DFT results

crystal	space group	system	method	remark	result
Sn2NaAs2	R-3m	+1.5% [1-100] uniaxial strain, lateral dimensions fixed	PBEsol	-	mean distance to the nearest neighbour 2.773 Å; shortest distance from Sn to its first shell of neighbours 2.694 Å; longest distance from Sn to its first shell of neighbours 2.700 Å
W2BiNaS8	C2/m	-	HSE06	-	calculated smallest direct gap 1.149 eV
Ni2La3S6	I4/mmm	-2.4% equibiaxial strain in (001)	HSE06	doubtful: this method may have relaxed the cell to another structure than the given one	density of states within about 0.4 eV of the Fermi level 0.166 states/eV per atom
SnCa4GeS6	C2/m	-	LDA	doubtful	mean electron mass 0.17 m_e
InScO3	P2/m	-	BLYP	doubtful	hole mass (harmonic mean over directions) 2.430 m_e
AlMo3Nb3Ta	R3	biaxially strained by +1.5% in the (11-20) plane, cell otherwise fixed	MACE-MPA-0 (machine-learned potential)	-	energy relative to the unstrained cell 9.187 meV/atom; mean in-plane stress, positive in tension 5.505 GPa
Ga2Ru4MnMg	P4/mmm	-	PBEsol	-	energy of formation -0.15 eV/atom
OsCrNb4B4	P4/m	-	HSE06	doubtful: it includes the strain energy of another functional's geometry	energy of formation -0.67 eV/atom
PtNiPd2Ge2	P-4m2	-	PBEsol	-	energy of formation -0.50 eV/atom
GaPdNb6	P3	-	SCAN+rVV10	-	density of states within about 0.4 eV of the Fermi level 0.956 states/eV per atom
C2H6Cl5TaTe	Cmc21	-	revPBE0	-	calculated band gap 3.57 eV
LaMnRuP2	C2	-	HSE06	doubtful: it includes the strain energy of another functional's geometry	energy of formation -0.75 eV/atom
TiCo6Si5	Cmmm	at 1.5 GPa	HSE06	-	net moment 0.50 μB/atom
Sn3Ni7	C2/m	-	MACE-MPA-0 (machine-learned potential)	-	lowest optical phonon at the zone centre (negative if imaginary) 77.59 cm⁻¹
AlPt7	Fm-3m	pressurized to 2 GPa	MS0	doubtful	density of states within about 0.2 eV of the Fermi level 0.983 states/eV per atom
Sn4LiPt3Sr2	P-4m2	-	r2SCAN	-	energy of formation -0.80 eV/atom